Computed values

| Crystal | Case | Theory | Remark | ¹¹⁵In NQCC (C_Q) [MHz] |
|---|---|---|---|---|
| amorphous InZnO_x (In/Zn = 5/1) | In atom (bonded to 5 O at 2.05 to 2.39 Å), defect-free, quenched sample 3 | HSE06 on r2SCAN geometries | such values missed their lab check, which had only other elements; a learned potential made the glass | -349 |
| amorphous In-Ga oxide (In:Ga = 2:1) | In atom (bonded to 6 O; 3.93 Å from the defect) at an O vacancy (charge +2; the missing O was bonded to 2 In and 1 Ga; nearest metals Ga at 2.0 Å, In at 2.2 Å, In at 2.6 Å, In at 3.0 Å and Ga at 3.4 Å) | HSE06 on r2SCAN geometries | such values missed their lab check, which had only other elements; a learned potential made the glass | -151 |